First-principles data

Crystal, Space group, System, Functional, Remark, Result
α-quartz SiO2(0001) with 9.7 geminal silanols per nm², -, "etch step (*O)2SiF(OH) + HF(g) + NH3(g) → (*O)SiF2(OH) + *OH + NH3(g) (HF breaking the Si-O back bond, with NH3 as the proton's relay), 1.44 nm² cell", RPBE//r2SCAN+rVV10, not checked against measurements, "ΔEr from isolated reactants to desorbed products -0.04 eV; reaction energy from the separated reactants to the adsorbed products, before desorption 0.45 eV; energy of the desorbed gaseous product relative to its adsorbed state -0.48 eV"
wet-etch reaction in which aqueous HF2⁻ cleaves the P-O bond of PO(OH)2-OPO(OH)2 (a molecular model of phosphosilicate glass), -, "3 further explicit waters, etchant at 1 mol/L, associative path", LC-ωPBE-D3(BJ)/SMD//B3LYP-D4, this method missed its lab check, per-bond log10 TST rate (rate in s⁻¹) for 1 M etchant at T = 25 °C -3.3
RuSi (ruthenium monosilicide), "Pm-3m, #221", "vacancy-assisted Ir migration, on Si's site, paired with a vacancy of Si, rich limits set by the pure elements or spontaneous vacancies, ignoring other compounds", RPBE on r2SCAN geometries, the same calculation in r2SCAN missed its lab check; an upper bound; diffusion in real samples may be far faster, "activation energy of diffusion with equilibrium vacancies, Ru-rich 1.52 eV; activation energy of diffusion with equilibrium vacancies, Si-rich 1.99 eV"
aqueous Si–O cleavage intermediate of SiF3-OSiH3 (cluster model for SiO2) with OH⁻ as the attacking species, -, "1 further explicit water, etchant at 1 mol/L, associative path; at this point: adduct", ωB97M-V/SMD//B3LYP-D4, -, Wiberg bond order between the central Si and the leaving O 0.65; central Si atomic charge (IAO) 2.00 e; IAO-derived partial atomic charge on the O being displaced -1.01 e